DFT results

r²SCAN+SOC run on CaIn2As2 (R-3m) (remark: The undoped crystal's own electrons and holes change the coefficient by 10 μV/K or more up to 10¹⁸ per cm³ at 600 K and up to 10¹⁹ at 900 K, and the second set's often at heavier doping and lower temperature too. Those values hang on the gap, and on giving electrons and holes the same relaxation time. r2SCAN usually makes a gap too narrow. HSE06 gives these bands a gap of 0.45 eV) finished: undoped Seebeck coefficient with scattering by density of states (300 K) = -477 μV/K, undoped Seebeck coefficient with scattering by density of states (600 K) = -220 μV/K, undoped Seebeck coefficient with scattering by density of states (900 K) = -106 μV/K
r²SCAN+rVV10 run on HgZn3Se4 (Pmn21) finished: mean phonon frequency (Hg) = 63 cm-1, mean phonon frequency (Zn) = 146 cm-1, mean phonon frequency (Se) = 159 cm-1
r²SCAN+U run on Ba2NiWO6 (Fm-3m) finished: highest phonon frequency = 814 cm-1, mean phonon frequency = 313 cm-1, Debye temperature of the mean phonon frequency = 600 K, widest phonon gap = 86 cm-1, zero point energy = 58.1 meV/atom, isochoric specific heat at 298 K = 0.328 J/(g K)
HSE06+SOC run on BaGe7P12 (R-3), mobile electrons finished: Seebeck coefficient at 300 K (doping 1e+18 per cm³) = -648 μV/K, Seebeck coefficient at 300 K (doping 1e+19 per cm³) = -450 μV/K, Seebeck coefficient at 300 K (doping 1e+20 per cm³) = -256 μV/K, Seebeck coefficient at 300 K (doping 1e+21 per cm³) = -77 μV/K